First-principles data

DD-r2SCANH with spin-orbit coupling gives RaHfN2 (P4/nmm) a calculated energy gap of 2.33 eV.